When zinc germanium nitride [P-6m2] (lattice fixed to that of ZnSiN2) is calculated with PBE+D3(BJ), the average distance from each atom to its closest neighbor is 1.813 Å and the mean bond length between the Ge site and its 3 nearest neighbours is 1.813 Å.

When ordered Hf0.5Ti0.5N [P4/mmm] (under biaxial strain of +3% in the (001) plane, other dimensions fixed) is calculated with PBEsol, the average distance from each atom to its closest neighbor is 2.181 Å, the minimum first-shell distance around Ti is 2.181 Å and the maximum distance from Ti to its first-shell neighbors is 2.255 Å.